Simulation summary

When Sr8NiFe6RhO24 [P4/mmm, No. 123] is calculated with r2SCAN, the ρ is 5.79 g/cc, the formation energy ΔEcp relative to the most competing phases is 13 meV per atom, the cohesion energy is 5.19 eV atom⁻¹ and the DOS(EF) is 0.08 per eV per atom. We ran HSE06 on indium titanate [Pnma, No. 62] and found that its enthalpy of formation is -2.2 eV atom⁻¹. When delafossite copper indium oxide [R-3m, No. 166] is calculated with r2SCAN, the ε∞ (r2SCAN) is 4.99. We ran r2SCAN on the Mg16Hf15TiN32(001) surface [P-4m2, No. 115] and found that its surface energy is 1.4 J/m2. We ran r2SCAN on Pb2AlNbO6 [Fm-3m] and found that its average volume per atom is 12 Å³ per atom. We ran r2SCAN on LaTa2Ru3 [P4/mmm, No. 123] and found that its ρ is 12.46 g/cc, its formation energy ΔEcp relative to the most competing phases is 47 meV per atom, its cohesion energy is 6.80 eV atom⁻¹ and its DOS(EF) is 0.61 per eV per atom. When Cs2CuSbSe4 [Fddd] is calculated with r²SCAN+rVV10, the compression modulus is 15 GPa. We ran HSEsol on CsPb26Se26Br [R3m] and found that its average volume per atom is 29 Å³ per atom.